rhombohedral FeBiO$_{3}$ (space group R3c), gold replacing iron, 1 in 8 by DFT-r2SCAN -> energy of substitution 5.23 eV
GeS$_{2}$ (space group I$\bar{4}$2d), silicon replacing germanium, 1 in 16 by DFT-HSE06 -> energy of substitution -1.00 eV
Fe5Al8 (space group I-43m), Sn substituting for Fe (12-fold site), 1 in 10 by PET-OMat-S (machine-learned potential) -> energy of substitution 2.01 eV
NbScO$_{4}$ (space group Pnc2), tantalum replacing niobium, 1 in 8 by DFT-PBEsol (remark: doubtful: the cell isn't fully relaxed) -> energy of substitution -0.62 eV
Al2O3 (space group Pbcn), Co substituting for Al, 1 in 16 by mBEEF (remark: doubtful: it includes the strain energy of another functional's geometry) -> energy of substitution 4.70 eV
berndtite (SnS$_{2}$) (space group P$\bar{3}$m1), cadmium replacing tin, 1 in 9 by OFR2 (remark: doubtful: it includes the strain energy of another functional's geometry) -> energy of substitution 1.97 eV
In$_{3}$N$_{2}$P (space group P1), silicon replacing nitrogen (site 2 of 4), 1 in 16 by r2SCAN+SOC (remark: doubtful) -> energy of substitution 1.64 eV
LaCu10In (space group Pmmm), Pt substituting for Cu (site 3 of 5), 1 in 20 by DFT-PBEsol -> energy of substitution -0.88 eV
Ru$_{7}$Zr$_{4}$Si$_{6}$ (space group Im$\bar{3}$m), titanium replacing zirconium, 1 in 8 by r2SCAN+SOC -> energy of substitution 0.64 eV
AlTa$_{2}$C MAX phase, iridium replacing tantalum, 1 in 16 by MACE-MPA-0 (machine-learned potential) -> energy of substitution 1.76 eV
Al$_{3}$Ga$_{2}$N$_{4}$P (space group I$\bar{4}$m2), carbon replacing nitrogen (next to 4 Al), 1 in 20 by DFT-PBEsol -> energy of substitution 3.01 eV
SrH2O2 (space group Pnma), K substituting for Sr, 1 in 8 by DFT-PBEsol -> energy of substitution 5.09 eV
Sn$_{2}$VTa$_{5}$ (space group P$\bar{4}$m2), indium replacing tin, 1 in 8 by DFT-HSE06 (remark: doubtful: it includes the strain energy of another functional's geometry) -> energy of substitution 0.90 eV
chalcopyrite SnZnP$_{2}$ (space group I$\bar{4}$2d), bromine replacing phosphorus, 1 in 16 by DFT (LDA) -> energy of substitution 0.84 eV
Sn$_{5}$Pt$_{5}$Nb$_{4}$ (space group P1), nickel replacing platinum (7-fold site), 1 in 10 by r2SCAN+rVV10 (remark: doubtful: it includes the strain energy of another functional's geometry) -> energy of substitution 0.90 eV
K2HfPoO6 (space group Fm-3m), Zr substituting for Hf, 1 in 4 by PET-MAD-S 1.6 (machine-learned potential) -> energy of substitution 0.10 eV
orthorhombic Co$_{2}$Si, tin replacing cobalt (site 1 of 2), 1 in 16 by MS0 (remark: doubtful: it includes the strain energy of another functional's geometry) -> energy of substitution 2.43 eV
Mo3Al2C (space group P4132), Fe substituting for Mo, 1 in 12 by WC (remark: doubtful: it includes the strain energy of another functional's geometry) -> energy of substitution 0.32 eV
body-centered cubic Na, substitutional cadmium impurity, 1 in 32 by DFT-r2SCAN -> energy of substitution 0.03 eV
Zn$_{3}$BeO$_{4}$ (space group Pmn2$_{1}$), silver replacing zinc (site 1 of 2), 1 in 12 by DFT-PBEsol -> energy of substitution 3.77 eV
Ni$_{2}$PtMo (space group Pnma), gold replacing platinum, 1 in 8 by r2SCAN+SOC (remark: doubtful: it includes the strain energy of another functional's geometry) -> energy of substitution 1.09 eV
BiHf$_{4}$AsP$_{2}$ (space group P$\bar{6}$m2), titanium replacing hafnium (3-fold site), 1 in 16 by DFT-PBEsol -> energy of substitution 0.10 eV
TiHf$_{2}$SiO$_{8}$ (space group I$\bar{4}$m2), indium replacing silicon, 1 in 4 by DFT-PBEsol -> energy of substitution 7.65 eV
Ta7NbN4 (space group P3m1), B substituting for N (site 4 of 4), 1 in 16 by DFT-PBEsol -> energy of substitution 0.92 eV
AuSrP (space group P6$_{3}$/mmc), cadmium replacing gold, 1 in 8 by DFT (LDA) (remark: doubtful: it includes the strain energy of another functional's geometry) -> energy of substitution 1.15 eV
Rh$_{5}$Ru$_{4}$ (space group I4/mmm), palladium replacing rhodium (next to 8 Rh and 4 Ru), 1 in 15 by DFT-r2SCAN -> energy of substitution 0.22 eV
In$_{2}$CdO$_{4}$ (space group I4$_{1}$/amd), niobium replacing indium, 1 in 8 by DFT-HSE06 (remark: doubtful: it includes the strain energy of another functional's geometry) -> energy of substitution -1.47 eV
TiNi2Si3 (space group I4/mmm), Pd substituting for Ni (5-fold site), 1 in 16 by DFT-HSE06 -> energy of substitution 0.77 eV
Sn2Ge2Si3 (space group Cm), Pb substituting for Si (site 4 of 6), 1 in 18 by PET-OMAD-S+D3(BJ) (machine-learned potential) -> energy of substitution 0.62 eV
Ga$_{3}$InP$_{2}$As$_{2}$ (space group Amm2), sulfur replacing arsenic, 1 in 8 by PET-OMat-S (machine-learned potential) -> energy of substitution -0.29 eV
BaBi2O6 (space group Fddd), W substituting for Bi, 1 in 8 by DFT-HSE06 (remark: doubtful: it includes the strain energy of another functional's geometry) -> energy of substitution -5.07 eV
GaIn$_{5}$P$_{3}$As$_{3}$ (space group Pm), cadmium replacing indium (site 2 of 5), 1 in 10 by SevenNet-l3i5 (machine-learned potential) -> energy of substitution 0.33 eV